Computed values

PBEsol on r2SCAN geometries run on ruthenium aluminide (RuAl) (Pm3̄m, no. 221), Zr_Al at the (112) APB, displacement vector 1/2[111̄], after lateral displacement from the ideal structure (remark: not checked against measurements) finished: ΔE_seg (site adjacent to the fault plane, nearest position, negative = segregation favored) = 0.110 eV
LAK run on Rh₂YGe₂ (I4/mmm, no. 139), relaxed using the r2SCAN functional finished: vF (Fermi-surface average) = 5.96 ×10⁵ m/s